- Pd6Au2Si (space group Amm2): DFT-r2SCAN states at the Fermi level per eV per atom of its element (Pd 4d) 0.32, states at the Fermi level per eV per atom of its element (Au 5d) 0.12, states at the Fermi level per eV per atom of its element (Si 3p) 0.24
- NiPdO (space group P4/mmm): DFT-r2SCAN states at the Fermi level 0.40 per eV per atom
- NaLi3Ru2O6 (space group C2/m): DFT-r2SCAN quadrupole coupling size (Ru) 61.2 MHz, highest NQR line (Ru) 18.1 MHz
- BaMg5Zn2 (space group Immm): DFT-r2SCAN resistivity times mean free path along worst axis 18.6 ×10⁻¹⁶ Ω m²